DFT results

Q: What does ωB97M-V//ωB97X-D3(BJ) give for the gas-phase dissociation Ni(CO)2(SMe2)⁺ → Ni(CO)2 + Me2S⁺ (remark: not checked against measurements; the double hybrid and the other functionals disagree)?
A: The 0 K dissociation energy is 3.09 eV.

Q: What does ωB97M-V//ωB97X-D3(BJ) give for the Rh(NH₂)₂⁺ + NH₂ dissociation channel of isolated Rh(NH₂)₃⁺ (remark: not checked against measurements; a ground state's spin is unsure; spin-contaminated)?
A: The 0 K dissociation energy is 2.53 eV.

Q: What does ωB97M-V//ωB97X-D3(BJ) give for the gas-phase dissociation Mn(MeCp)(CO)3⁻ → Mn(MeCp)(CO)2⁻ + CO (remark: not checked against measurements; the double hybrid and the other functionals disagree; a structure keeps a stray imaginary mode; the ion is at best metastable; a dipole-bound anion wouldn't show in this basis)?
A: The 0 K dissociation energy is 0.50 eV.

Q: What does ωB97M-V//ωB97X-D3(BJ) give for TaCl₃I⁺ formation from gaseous TaCl₄I⁺ by neutral loss of Cl (remark: not checked against measurements)?
A: The 0 K dissociation energy is 1.49 eV.

Q: What does ωB97M-V//ωB97X-D3(BJ) give for the gas-phase dissociation PH2(NEtMe)⁺ → PH(NEtMe) + H⁺ (remark: not checked against measurements)?
A: The 0 K dissociation energy is 8.83 eV.

Task: estimate the ωB97M-V//ωB97X-D3(BJ) result for O atom loss from gas-phase SbO₂(OH)⁻ to give SbO(OH)⁻ (remark: not checked against measurements).
Answer: 0 K dissociation energy 3.76 eV

Q: What does ωB97M-V//ωB97X-D3(BJ) give for the gas-phase dissociation C3F6⁻ → C2F3⁻ + CF3 (parent molecule: hexafluoropropene) (remark: not checked against measurements)?
A: The 0 K dissociation energy is 2.65 eV.

Task: estimate the ωB97M-V//ωB97X-D3(BJ) result for the dissociation of Sn(NH₂)₂⁺ into Sn(NH₂) and NH₂⁺ in the gas phase (remark: not checked against measurements).
Answer: 0 K dissociation energy 5.84 eV